Computed values

a single Bi adatom on Zr(0001) was studied in DFT (PBEsol), where its shortest distance to an Zr atom at the most stable adsorption site equals 2.94 angstrom, its elevation above the unadsorbed surface's outermost atom at the energetically lowest site equals 2.12 angstrom and its abs(ms) of the adatom from Hirshfeld partitioning, lowest-energy adsorption site equals 0.00 Bohr magnetons.